Computed values

[r2SCAN molecular dynamics] pristine Pt(111), one impact of a neutral 6.8 eV Xe atom, target at 0 K, bombarded at 45° to the normal, line of incidence 0.89 and 1.11 Å from two Pt atoms in the top surface plane, depth zero at the highest host atom, negative on the vacuum side (remark: one trajectory, not a mean): slab kinetic energy at 357.9 fs = 1.62 eV